Calculated properties

Fe2Ni (P-3m1) / DFT (PBE) / length of lattice vector a 4.039 Å / length of lattice vector c 2.472 Å / mass per unit volume 8.100 g/cm^3 / ⟨dNN⟩ 2.463 Å / minimum interatomic distance 2.459 Å
Sr (Fm-3m) / DFT (PBE) / length of lattice vector a 6.026 Å / mass per unit volume 2.660 g/cm^3 / ⟨dNN⟩ 4.261 Å / average bond length from Sr to its 12 closest atoms 4.261 Å [expt.: a = 6.085 Å (α, fcc), density = 2.58 g/cm³ (fcc, 298 K, marked uncertain)]
MnTiP2 (P-3m1), Se substituting for P, 25% Se / DFT (PBE) / length of lattice vector a 3.430 Å / length of lattice vector c 5.945 Å / ⟨dNN⟩ (dopant site, 6-fold coordination) 2.586 Å / volumetric strain based on volume per atom 5.027 %
Ga2AlAsSb2, (010)-oriented film, about 9 Å thick ({100} on the underlying tetragonal axes) / DFT (PBE) / length of lattice vector a 4.288 Å / unit-cell parameter b 18.10 Å / ⟨dNN⟩ 2.580 Å / vertical height h between the lowest and highest atoms 7.094 Å
Hf2GeSiO8 (I-4) / DFT (PBE) / length of lattice vector a 4.819 Å / length of lattice vector c 10.56 Å
BaPbZr2O6 (Pmm2), F substituting for O (4-fold site), 8.33% F / DFT (PBE) / length of lattice vector a 4.229 Å / unit-cell parameter b 8.475 Å / length of lattice vector c 4.285 Å / ⟨dNN⟩ (dopant site, 2-fold coordination) 2.271 Å / volumetric strain based on volume per atom 1.558 %
HfSTe (P3m1), Bi substituting for Te, 1 in 9 / PBE+D3(BJ) / length of lattice vector a 3.710 Å / length of lattice vector c 6.309 Å / ⟨dNN⟩ (dopant site, 3-fold coordination) 3.059 Å / volumetric strain based on volume per atom -0.436 %
Au3Cu3Sn2 (Amm2), Ag substituting for Au (site 2 of 2), 8.33% Ag / DFT (PBEsol) / length of lattice vector a 4.361 Å / unit-cell parameter b 5.990 Å / length of lattice vector c 10.11 Å / ⟨dNN⟩ (dopant site, 12-fold coordination) 2.886 Å / volumetric strain based on volume per atom -0.219 %
GaAl5P2As4 (Cm) / DFT (PBE) / length of lattice vector a 6.927 Å / unit-cell parameter b 12.00 Å / length of lattice vector c 6.929 Å / mass per unit volume 3.463 g/cm^3 / ⟨dNN⟩ 2.426 Å / angle β between the conventional lattice vectors a and c 109.5 °
Sr2ZnBi2 (Ibam), La substituting for Sr, 25% La / DFT (PBE) / length of lattice vector a 6.988 Å / unit-cell parameter b 13.88 Å / length of lattice vector c 6.932 Å / ⟨dNN⟩ (dopant site, 8-fold coordination) 3.386 Å / volumetric strain based on volume per atom -2.329 %
CuGaPCl (R3m) / DFT (PBE) / length of lattice vector a 3.875 Å / length of lattice vector c 19.38 Å / mass per unit volume 3.947 g/cm^3 / ⟨dNN⟩ 2.304 Å / minimum interatomic distance 2.201 Å
L12 Pd3Fe / DFT (PBEsol) / length of lattice vector a 3.824 Å / mass per unit volume 11.14 g/cm^3 / ⟨dNN⟩ 2.704 Å / minimum interatomic distance 2.704 Å [expt.: a = 3.854 Å (AuCu3 type, 296 K, partially ordered, 12% Pd on Fe sites, X-ray powder diffraction)]